First-principles data

## B2BiHO5 [P31]
DFT-r2SCAN results
theoretical direct band gap deformation potential ∂Eg,dir/∂ln V: -2.68 eV
K: 99.9 GPa

## ordered In1.5Al0.5F3 [Fmmm]
DFT-r2SCAN results
theoretical direct band gap deformation potential ∂Eg,dir/∂ln V: 7.56 eV
K: 37.6 GPa

## BiMg3Sb [P-1]
r²SCAN+rVV10 results
theoretical direct band gap deformation potential ∂Eg,dir/∂ln V: 1.08 eV
K: 32.3 GPa

## Nd3O7Ta [Cmcm]
DFT-r2SCAN results
remark: 4f levels left out
theoretical direct band gap deformation potential ∂Eg,dir/∂ln V: 2.71 eV
K: 136 GPa

## BaF8Sn2V [P-1]
r²SCAN+U results
theoretical direct band gap deformation potential ∂Eg,dir/∂ln V: 1.52 eV
d(log moment)/d(log volume): 0.00
K: 30.1 GPa

## BCa2FN2 [Pnma]
DFT-r2SCAN results
theoretical direct band gap deformation potential ∂Eg,dir/∂ln V: -3.79 eV
K: 84.3 GPa

## O3SeSr [P21/c]
DFT-r2SCAN results
theoretical direct band gap deformation potential ∂Eg,dir/∂ln V: -1.53 eV
K: 49.3 GPa

## Co2Fe3O24P6W [R3]
r²SCAN+U results
theoretical direct band gap deformation potential ∂Eg,dir/∂ln V: -2.40 eV
d(log moment)/d(log volume): 0.06
K: 142 GPa